First-principles data

We ran r²SCAN on tetragonal NiRh₂Ta [P4/mmm, No. 123] and found that its formation energy from the elements is -0.56 eV atom⁻¹. When tetragonal Al₂PtYZn [I4mm, No. 107] is calculated with r²SCAN, the hyperbolic bandwidth is 0.00 eV and the mean imaginary dielectric constant ε₂ due to interband transitions at wavelengths of 800 to 2500 nm is 38.